Computed values

Compound	Symmetry	Theory	Result
C3H3FN2O3	P21/m	HSE12+SOC	calculated minimum direct band gap 5.098 eV
Na2CdCl4	C2/m	MACE-MPA-0 (machine-learned potential)	formation energy -1.58 eV per atom